{"compound": "polar o-Hf0.5Zr0.5O2 with 3.12% of the cations replaced by Ba and 1.56% of the O sites left vacant as compensation", "system": "(001) film with εxx = εyy = -2% in the film plane, one Zr16Hf15BaO63 SQS supercell, homogeneous reversal, former spacer layers carrying the polarization afterwards and former polar layers acting as spacers", "method": "HSE06 on r²SCAN+rVV10 geometries", "remark": "not checked against measurements", "switching barrier [meV per formula unit]": 71.9}
{"compound": "wurtzite ZnO containing 25 at.% cadmium relative to total cations", "system": "(0001) film under -3% biaxial strain, one quasirandom Zn36Cd12O48 supercell, lowest of the unconstrained polarization-reversal paths found, 48 f.u. reversed", "method": "r2SCAN", "remark": "not checked against measurements", "switching barrier [meV per formula unit]": 65.1}
{"compound": "polar orthorhombic (Pca21) Hf0.5Zr0.5O2 with Si on 6.25% of the cation sites and uncompensated vacancies on 1.56% of the O sites", "system": "stress-free, one quasi-random Hf15Zr15Si2O63 cell, uniform polarization reversal through the tetragonal structure", "method": "PBEsol", "remark": "not checked against measurements; the tetragonal structure is distorted", "switching barrier [meV per formula unit]": 53.1, "energy of the reversed state relative to the start, with the dopants left in place [meV per formula unit]": 36.3, "spontaneous polarization (half the charge switched along c) [μC/cm²]": 45.0}
{"compound": "polar o-HfO2 with 6.25% of the cations replaced by La and 1.56% of the O sites left vacant as compensation", "system": "Hf30La2O63 SQS (one configuration), (111) film strained biaxially by +1%, collective polarization reversal, anions crossing the cation planes, Pbcm-mediated", "method": "LDA", "remark": "not checked against measurements", "switching barrier [meV per formula unit]": 155.2, "energy of the reversed state relative to the start, with the dopants left in place [meV per formula unit]": 1.9, "spontaneous polarization (half the charge switched along c) [μC/cm²]": 67.4}
{"compound": "polar o-ZrO2 with 3.12% of the cations replaced by Zn and 1.56% of the O sites left vacant as compensation", "system": "Zr31ZnO63 SQS (one configuration), (001) film strained biaxially by +2%, collective polarization reversal, anions crossing the cation planes, Pbcm-mediated", "method": "r²SCAN+rVV10", "remark": "not checked against measurements", "switching barrier [meV per formula unit]": 133.8, "energy of the reversed state relative to the start, with the dopants left in place [meV per formula unit]": 0.0, "spontaneous polarization (half the charge switched along c) [μC/cm²]": 69.5}
{"compound": "wurtzite-type Zn0.67Mg0.33O containing Sc at 4.17% of cation sites and charge-balancing cation vacancies at 2.08% of cation sites", "system": "σ = 0, Zn29Mg16Sc2O48 SQS (one configuration), homogeneous P reversal, wurtzite → h-BN-like → inverted wurtzite", "method": "r²SCAN+rVV10", "remark": "not checked against measurements", "switching barrier [meV per formula unit]": 24.8, "energy of the reversed state relative to the start, with the dopants left in place [meV per formula unit]": 0.1}
{"compound": "polar orthorhombic (Pca21) ZrO2", "system": "(101) film at -2% biaxial strain, uniform polarization reversal with oxygen crossing the cation planes, through Pbcm", "method": "r2SCAN", "remark": "not checked against measurements", "switching barrier [meV per formula unit]": 121.1, "spontaneous polarization (half the charge switched along c) [μC/cm²]": 65.7}
{"compound": "Zn and Zr co-doped wurtzite GaN (8.33% and 8.33% of cation sites, respectively)", "system": "(0001) film under -2% biaxial strain, one quasirandom Ga40Zn4Zr4N48 supercell, lowest of the unconstrained polarization-reversal paths found, 48 f.u. reversed", "method": "r2SCAN", "remark": "not checked against measurements", "switching barrier [meV per formula unit]": 107.4}
{"compound": "polar orthorhombic (Pca21) HfO2 with Sc on 3.12% of the cation sites and P on 3.12% of the cation sites", "system": "stress-free, one quasi-random Hf30ScPO64 cell, lowest unconstrained path found for polarization reversal in 32 formula units", "method": "HSE06 on r²SCAN+rVV10 geometries", "remark": "not checked against measurements", "switching barrier [meV per formula unit]": 47.4}
{"compound": "polar orthorhombic (Pca21) ZrO2 with Ba on 6.25% of the cation sites and compensating vacancies on 3.12% of the O sites", "system": "(001) film at -2% biaxial strain, one quasi-random Zr30Ba2O62 cell, lowest unconstrained path found for polarization reversal in 32 formula units", "method": "r2SCAN", "remark": "not checked against measurements; the path passes a structure below both polar states", "switching barrier [meV per formula unit]": 11.1}
{"compound": "wurtzite GaN containing 16.7 at.% indium relative to total cations", "system": "biaxially strained (+2%) (0001) film, single Ga40In8N48 SQS, coherent polarization reversal through the layered hexagonal phase", "method": "HSE06 on r²SCAN+rVV10 geometries", "remark": "not checked against measurements", "switching barrier [meV per formula unit]": 463.5}
{"compound": "Ca and Hf co-doped wurtzite AlN (16.7% and 16.7% of cation sites, respectively)", "system": "biaxially strained (+1%) (0001) film, single Al32Ca8Hf8N48 SQS, coherent polarization reversal through the layered hexagonal phase", "method": "LDA", "remark": "not checked against measurements", "switching barrier [meV per formula unit]": 211.0, "energy of the reversed state relative to the start, with the dopants left in place [meV per formula unit]": -16.9, "spontaneous polarization (half the charge switched along c) [μC/cm²]": 105.9}
{"compound": "Ca and Ge co-doped wurtzite GaN (4.17% and 4.17% of cation sites, respectively)", "system": "σ = 0, Ga44Ca2Ge2N48 SQS (one configuration), homogeneous P reversal, wurtzite → h-BN-like → inverted wurtzite", "method": "r2SCAN", "remark": "not checked against measurements", "switching barrier [meV per formula unit]": 470.2, "energy of the reversed state relative to the start, with the dopants left in place [meV per formula unit]": 1.6, "spontaneous polarization (half the charge switched along c) [μC/cm²]": 131.6}
{"compound": "polar o-Hf0.5Zr0.5O2 with 12.5% of the cations replaced by Gd and 3.12% of the O sites left vacant as compensation", "system": "Hf14Zr14Gd4O62 SQS (one configuration), (001) film strained biaxially by +2%, collective polarization reversal, anions crossing the cation planes, Pbcm-mediated", "method": "HSE06 on r²SCAN+rVV10 geometries", "remark": "not checked against measurements", "switching barrier [meV per formula unit]": 197.0}
{"compound": "Pca2₁ HfO2 with Sc on 12.5% and Mo on 6.25% of the cation sites", "system": "zero stress, single Hf26Sc4Mo2O64 SQS cell, homogeneous polarization switching with polar and spacer layers interchanged", "method": "r2SCAN", "remark": "not checked against measurements; another path to the same state is lower", "switching barrier [meV per formula unit]": 33.6}
{"compound": "S-substituted polar orthorhombic ZrO2 (Pca2_1) with S on 1.56% of the anion sites", "system": "zero stress, Zr32O63S supercell, lowest-energy unconstrained polarization switching path found for 32 formula units", "method": "LDA", "remark": "not checked against measurements; its saddle is one of uniform reversal", "switching barrier [meV per formula unit]": 34.8}
{"compound": "Pca2₁ ZrO2 with Ga on 3.12% and V on 3.12% of the cation sites", "system": "zero stress, single Zr30GaVO64 SQS cell, homogeneous polarization switching with polar and spacer layers interchanged", "method": "PBEsol", "remark": "not checked against measurements", "switching barrier [meV per formula unit]": 19.9, "energy of the reversed state relative to the start, with the dopants left in place [meV per formula unit]": -0.6, "spontaneous polarization (half the charge switched along c) [μC/cm²]": 47.4}
{"compound": "Ti-substituted Pca2₁ ZrO2, 12.5% of cation sites", "system": "(111) film under 0% biaxial strain, one quasirandom Zr28Ti4O64 supercell, lowest of the unconstrained polarization-reversal paths found, 32 f.u. reversed", "method": "HSE06 on r²SCAN+rVV10 geometries", "remark": "not checked against measurements", "switching barrier [meV per formula unit]": 7.7}
{"compound": "wurtzite GaN with Sr on 4.17% of the cation sites and Si on 4.17% of the cation sites", "system": "stress-free, one quasi-random Ga44Sr2Si2N48 cell, uniform polarization reversal through the layered hexagonal structure", "method": "r²SCAN+rVV10", "remark": "not checked against measurements", "switching barrier [meV per formula unit]": 489.5, "energy of the reversed state relative to the start, with the dopants left in place [meV per formula unit]": 2.4, "spontaneous polarization (half the charge switched along c) [μC/cm²]": 132.6}
{"compound": "wurtzite Zn0.67Mg0.33O with Ca on 16.7% of the cation sites", "system": "stress-free, one quasi-random Zn24Mg16Ca8O48 cell, lowest unconstrained path found for polarization reversal in 48 formula units", "method": "PBEsol", "remark": "not checked against measurements; its saddle is one of uniform reversal", "switching barrier [meV per formula unit]": 25.3}
{"compound": "wurtzite-type Al0.75Sc0.25N containing Si at 6.25% of cation sites and charge-balancing cation vacancies at 2.08% of cation sites", "system": "biaxially strained (0%) (0001) film, single Al32Sc12Si3N48 SQS, coherent polarization reversal through the layered hexagonal phase", "method": "HSE06 on r²SCAN+rVV10 geometries", "remark": "not checked against measurements", "switching barrier [meV per formula unit]": 284.9}
{"compound": "polar o-Hf0.5Zr0.5O2 with 12.5% of the cations replaced by Cr and 3.12% of the O sites left vacant as compensation", "system": "zero stress, one Hf14Zr14Cr4O62 SQS supercell, coherent switching, oxygen moving across the cation planes, Pbcm pathway", "method": "LDA", "remark": "not checked against measurements", "switching barrier [meV per formula unit]": 168.2, "energy of the reversed state relative to the start, with the dopants left in place [meV per formula unit]": 20.9, "spontaneous polarization (half the charge switched along c) [μC/cm²]": 78.0}
{"compound": "wurtzite ZnO containing 8.33 at.% cadmium relative to total cations", "system": "(0001) film under +1% biaxial strain, one quasirandom Zn44Cd4O48 supercell, lowest of the unconstrained polarization-reversal paths found, 48 f.u. reversed", "method": "LDA", "remark": "not checked against measurements", "switching barrier [meV per formula unit]": 60.2}
{"compound": "polar orthorhombic (Pca21) HfO2 with Gd on 6.25% of the cation sites and compensating vacancies on 1.56% of the O sites", "system": "(001) film at -2% biaxial strain, one quasi-random Hf30Gd2O63 cell, uniform polarization reversal with oxygen crossing the cation planes, through Pbcm", "method": "r²SCAN+rVV10", "remark": "not checked against measurements", "switching barrier [meV per formula unit]": 141.2, "energy of the reversed state relative to the start, with the dopants left in place [meV per formula unit]": 3.2, "spontaneous polarization (half the charge switched along c) [μC/cm²]": 66.2}
{"compound": "polar orthorhombic (Pca21) HfO2 with Sc on 6.25% of the cation sites and compensating vacancies on 1.56% of the O sites", "system": "(111) film at -3% biaxial strain, one quasi-random Hf30Sc2O63 cell, lowest unconstrained path found for polarization reversal in 32 formula units", "method": "LDA", "remark": "not checked against measurements; the path passes a structure below both polar states", "switching barrier [meV per formula unit]": 18.5}
{"compound": "polar orthorhombic (Pca21) Hf0.5Zr0.5O2 with uncompensated vacancies on 3.12% of the O sites", "system": "(111) film at 0% biaxial strain, one quasi-random Hf16Zr16O62 cell, uniform polarization reversal with the polar and spacer layers swapping roles", "method": "r²SCAN+rVV10", "remark": "not checked against measurements", "switching barrier [meV per formula unit]": 65.1, "energy of the reversed state relative to the start, with the dopants left in place [meV per formula unit]": 15.8, "spontaneous polarization (half the charge switched along c) [μC/cm²]": 54.9, "spontaneous polarization (normal to the film) [μC/cm²]": 32.1}
{"compound": "Pca2₁ HfO2 with La on 3.12% and V on 3.12% of the cation sites", "system": "zero stress, single Hf30LaVO64 SQS cell, homogeneous polarization switching with polar and spacer layers interchanged", "method": "HSE06 on r²SCAN+rVV10 geometries", "remark": "not checked against measurements; may be too low, as this method's own top may lie elsewhere; another path to the same state is lower", "switching barrier [meV per formula unit]": 27.0}
{"compound": "polar orthorhombic (Pca21) ZrO2 with Er on 6.25% of the cation sites and compensating vacancies on 1.56% of the O sites", "system": "(111) film at 0% biaxial strain, one quasi-random Zr30Er2O63 cell, uniform polarization reversal with oxygen crossing the cation planes, through Pbcm", "method": "r2SCAN", "remark": "not checked against measurements", "switching barrier [meV per formula unit]": 146.3, "energy of the reversed state relative to the start, with the dopants left in place [meV per formula unit]": 2.4, "spontaneous polarization (half the charge switched along c) [μC/cm²]": 67.7}
{"compound": "polar o-Hf0.5Zr0.5O2 with 6.25% of the cations replaced by Ho and 1.56% of the O sites left vacant as compensation", "system": "σ = 0, Hf15Zr15Ho2O63 SQS (one configuration), lowest path found for P reversal of 32 f.u., no constraint on the path", "method": "LDA", "remark": "not checked against measurements", "switching barrier [meV per formula unit]": 34.1}
{"compound": "polar o-HfO2 with 6.25% of the cations replaced by Sr and 3.12% of the O sites left vacant as compensation", "system": "(001) film under +2% biaxial strain, one quasirandom Hf30Sr2O62 supercell, lowest of the unconstrained polarization-reversal paths found, 32 f.u. reversed", "method": "LDA", "remark": "not checked against measurements; the path passes a structure below both polar states", "switching barrier [meV per formula unit]": 27.5}
{"compound": "Ga and Lu co-doped wurtzite AlN (4.17% and 4.17% of cation sites, respectively)", "system": "σ = 0, Al44Ga2Lu2N48 SQS (one configuration), homogeneous P reversal, wurtzite → h-BN-like → inverted wurtzite", "method": "LDA", "remark": "not checked against measurements", "switching barrier [meV per formula unit]": 196.0, "energy of the reversed state relative to the start, with the dopants left in place [meV per formula unit]": 0.8, "spontaneous polarization (half the charge switched along c) [μC/cm²]": 133.1}
{"compound": "Pca2₁ ZrO2 with Sr on 6.25% and W on 6.25% of the cation sites", "system": "σ = 0, Zr28Sr2W2O64 SQS (one configuration), lowest path found for P reversal of 32 f.u., no constraint on the path", "method": "r²SCAN+rVV10", "remark": "not checked against measurements; its saddle is one of uniform reversal", "switching barrier [meV per formula unit]": 6.8}